Simulation summary

Formula & Space group & Case & Method & Remark & Result & expt. \\
\hline
tetragonal Rh2LaB2N (1 0 0) surface & I4/mmm & 5.8 Å thick film & r2SCAN+rVV10 & - & D(E) averaged from about 0.2 eV below to about 0.2 eV above E_F 0.304 states/eV per atom & - \\
NiAs-type barium monoxide & - & Ti replacing Ba (Ti_Ba), site fraction 1/18 & vdW-DF3-opt1 & - & calculated largest E_g near the Fermi energy 2.175 eV; calculated occupied-unoccupied gap 0.338 eV & undoped BaO (Fm-3m): band gap 4.2 eV (single crystal) \\
M-YTaO4 & C2/c & Mo substituting for Y, 1 in 8 & r2SCAN+D3(BJ)-ATM & - & net spin magnetic moment per cell 3 μ_B; maximum atom-resolved spin moment 1.919 μ_B & - \\
hexagonal silicon dioxide & P6_322 & Cu replacing Si (Cu_Si), site fraction 1/12 & evGW@r2SCAN & - & calculated occupied-unoccupied gap 4.202 eV & - \\
monoclinic double perovskite NbScSr2O6 (0 1 0) surface & - & 8.5 Å thick film & HSE & - & calculated E_gap 4.44 eV & - \\
La6AlSb2 & P-62m & - & GGA-PBEsol & - & bulk modulus 51 GPa & - \\
4H-stannic sulfide & - & Re substitutional on Sn, 1-in-8 replacement & r2SCAN-L & - & calculated occupied-unoccupied gap 0.000 eV & - \\
hexagonal CoIrV & P6_3/mmc & - & r2SCAN+SOC & - & D(E) averaged from about 0.4 eV below to about 0.4 eV above E_F 0.701 states/eV per atom & - \\
triclinic Ni5Pt4Fe4 & P-1 & - & LDA & - & D(E) averaged from about 0.4 eV below to about 0.4 eV above E_F 0.958 states/eV per atom; spin polarization near the Fermi level -50.11 %; maximum atom-resolved spin moment 2.873 μ_B & - \\
monoclinic Ag5F3Br2 & C2/m & - & SevenNet-l3i5 (machine-learned potential) & doubtful: it relaxed to a cell whose proportions differ from the given one's by over 8% & E_f -0.78 eV/atom & - \\
orthorhombic Al5Ir6Zr & Cmmm & - & MACE-MPA-0 (machine-learned potential) & - & E_f -0.91 eV/atom & - \\
tetragonal HgAu2O4 & I4_1/a & - & r²SCAN & - & calculated E_gap 1.01 eV & - \\
TiSnPt2Se8 & Cm & - & rVV10 & - & D(E) averaged from about 0.4 eV below to about 0.4 eV above E_F 0.231 states/eV per atom & - \\
tetragonal Sn4AgPt3Ba2 & P-4m2 & Zn replacing Sn (Zn_Sn) (site 1 of 3), site fraction 1/16 & r2SCAN+SOC & - & D(E) averaged from about 0.4 eV below to about 0.4 eV above E_F 0.499 states/eV per atom & - \\
GdTaO4 & P2/c & Ge substituting for Ta, 1 in 4 & HSE & doubtful: it includes the strain energy of another functional's geometry & ΔE_sub 7.52 eV & - \\
hexagonal InZr4MgC2 & P-6m2 & neutral vacancy on the In sublattice (V_In), calculated in a cell of 32 atoms & LDA & - & D(E) averaged from about 0.4 eV below to about 0.4 eV above E_F 0.618 states/eV per atom & - \\
Pb4Sb2O & I4mm & - & r²SCAN & - & mass per unit volume 8.957 g/cc; mean distance to the closest neighbouring atom 2.713 Å; lattice constant a 4.869 Å; cell length c 17.02 Å; average nearest-neighbor distance for lead atoms 2.580 Å & - \\
ZnTi2N MAX phase & - & As replacing N (As_N), site fraction 1/8 & HISS & - & D(E) averaged from about 0.4 eV below to about 0.4 eV above E_F 0.371 states/eV per atom & - \\
monoclinic Sn2Hg2Ag4Se7S & Pm & - & r²SCAN & - & mean nearest-neighbour (NN) distance of selenium for a coordination number of 4 2.642 Å; mean nearest-neighbour (NN) distance of sulfur for a coordination number of 4 2.527 Å & - \\
NiRhAgCu3 & I4/mmm & - & r²SCAN & - & magnetic moment per atom 0.24 μB/atom & - \\
monoclinic Au2MgF8 & C2/m & - & HSE06+D3 & - & average interlayer spacing 5.362 Å & - \\
rhombohedral InCdPS (11-20) surface & R3m & 8.3 Å thick film & HSE & - & ionization energy 6.11 eV & - \\
Mg2Ag3In & Cmmm & - & rMGGAC & - & D(E) averaged from about 0.4 eV below to about 0.4 eV above E_F 0.232 states/eV per atom & - \\
tetragonal ordered Hf2Sn0.5Ge0.5 & P4/mcc & - & optB86b-vdW & - & D(E) averaged from about 0.4 eV below to about 0.4 eV above E_F 0.491 states/eV per atom & - \\
hexagonal Ni3CoNb2 (10-10) surface & P6_3/mmc & 12.3 Å thick film & GGA-PBEsol & - & D(E) averaged from about 0.2 eV below to about 0.2 eV above E_F 1.399 states/eV per atom; spin polarization near the Fermi level -2.12 %; maximum atom-resolved spin moment 0.526 μ_B & - \\
In4Al3P6Sb & P1 & Ge substituting for P (site 1 of 6), 1 in 12 & r²SCAN & - & lattice constant a 4.083 Å; lattice constant b 7.110 Å; cell length c 12.49 Å; ⟨d⟩ from the doped site to its 4 NNs 2.495 Å; volume change per atom 0.937 % & - \\
hexagonal SnAgLu & P6_3mc & - & HSE & - & calculated E_gap 0.00 eV & - \\
rhombohedral CuCo7 & R-3m & Ga replacing Co (Ga_Co) (site 4 of 4), 3.57% Ga doping & r2SCAN+rVV10 & - & D(E) averaged from about 0.4 eV below to about 0.4 eV above E_F 0.737 states/eV per atom; spin polarization near the Fermi level -64.92 %; net spin magnetic moment per cell 48.77 μ_B; maximum atom-resolved spin moment 1.927 μ_B & - \\
B2 CuGd & - & - & optPBE-vdW & - & D(E) averaged from about 0.2 eV below to about 0.2 eV above E_F 0.874 states/eV per atom; average Fermi velocity 4.264 10⁵ m/s; spin polarization near the Fermi level -7.97 %; maximum atom-resolved spin moment 6.786 μ_B & - \\
tetragonal germanium(IV) nitride & I4_1/amd & - & r²SCAN & - & lattice constant a 5.815 Å; cell length c 8.223 Å & - \\
tetragonal SnAgMg (1 1 0) surface & I4/mmm & 6.8 Å thick film & N12 & - & electron work function 3.84 eV & - \\
monoclinic Ag2SrTe2 (0 0 1) surface & C2/c & 13.5 Å thick film & GGA-PBEsol & - & conduction band minimum below the vacuum level 3.75 eV & - \\